DFT results

vdW-DF2 predicts that C2H2 on the TiN(111) surface passivated by a complete layer of NH where the next N layer would be (coverage 1.08 per nm², intact) (remark: an idealized termination) has a d_min(C_ads-N_surf) of 1.42 Å.